## amorphous InGaZnO₄, O atom (of a hydroxyl; neighbours Zn at 1.97 Å (which has 4 O), Zn at 2.10 Å (5 O), In at 2.18 Å (6 O); H at 0.993 Å; 0.99 Å from the defect) at interstitial H (charge -1; as a hydroxyl; nearest metals Zn at 2.4 Å, Zn at 2.5 Å, Zn at 2.6 Å, In at 2.6 Å and Ga at 2.8 Å)
DFT (r2SCAN) results
remark: such values missed their lab check; a learned potential made the glass; it may ionize in a larger cell; metals trap two of the electrons, and in HSE06 such forms are almost never as stable as charge +1
¹⁷O quadrupolar coupling constant C_Q: -4.44 MHz
EFG asymmetry parameter η: 0.30

## amorphous multicomponent oxide with In, Ga and Zn cations in a mole ratio of 2:1:3, O atom (neighbours Zn at 1.92 Å (which has 4 O), Ga at 1.97 Å (5 O), In at 2.06 Å (5 O); 2.42 Å from the defect) at an O vacancy holding one H (charge -1; as H on metal; the missing O was bonded to 2 In and 2 Zn; nearest metals Zn at 1.9 Å, In at 1.9 Å, Zn at 2.3 Å, In at 2.6 Å and Zn at 3.7 Å)
DFT (r2SCAN) results
remark: such values missed their lab check; a learned potential made the glass; it may ionize in a larger cell; metals trap two of the electrons, and in HSE06 such forms are almost never as stable as charge +1
¹⁷O quadrupolar coupling constant C_Q: 4.56 MHz
EFG asymmetry parameter η: 0.15